First-principles data

a (10-14) grain boundary in Ru with C in hole 2 and its roomy atom taken out by r2SCAN (our DFT code, on a learned potential's structure) → area-specific resistance (ASR) 0.741 fΩ m²
a Σ3(112) grain boundary in W with F in hole 1 and S for its roomy atom, in a 2-fold cell by LDA (CP2K, on a learned potential's structure) → area-specific resistance (ASR) 1.645 fΩ m²
Σ19(331) coincidence site lattice (CSL) boundary of Co by LDA (SIESTA, unrelaxed, basis: double-ζ polarised) → area-specific resistance (ASR) 0.4596 fΩ m²
a (11-21) grain boundary in Ru by LDA (CP2K, on a learned potential's structure) → area-specific resistance (ASR) 0.4116 fΩ m²
Σ13(320) CSL boundary in Mo containing a roomy-site monovacancy and decorated with S both in interstitial void 1 and in place of the tight-site Mo atom by r2SCAN (our DFT code, on a learned potential's structure) → area-specific resistance (ASR) 1.080 fΩ m²
a Σ17(530) grain boundary in W, second form, with B in hole 1 and C in hole 2 by r2SCAN (CP2K, on a learned potential's structure) → area-specific resistance (ASR) 1.244 fΩ m²
Σ3 twist (110) molybdenum grain boundary with an impurity O atom occupying interstice 3 by LDA (SIESTA, unrelaxed, basis: double-ζ polarised, transmission mesh ang: 130) → area-specific resistance (ASR) 0.9377 fΩ m²
Σ19(116) grain boundary in Ir (second configuration) with a vacancy at the tight site by LDA (CP2K, on a learned potential's structure) → area-specific resistance (ASR) 0.4511 fΩ m²